First-principles data

Q: What does PBE give for KS2Y (space group R-3m)?
A: The valence-band DOS effective mass is 1.80 mₑ and the separation ΔE between the top valence band and the next lower band at the hole band edge is 0.00 eV.